Q: What does rev-vdW-DF2 give for the band of the O-H stretch of hydrogen-bonded OH bonded to Si (one mode per cell) at the reacting site before the step O-H* + Si(nPr)(OMe)3 → O-Si(nPr)(OMe)2* + MeOH on amorphous SiO2 with a surface OH density of 4.1 nm⁻² (cell area 1.5 nm²) (remark: one small patch, and a learned potential made the glass)?
A: The average length of the bonds undergoing the stretching vibration is 0.985 Å.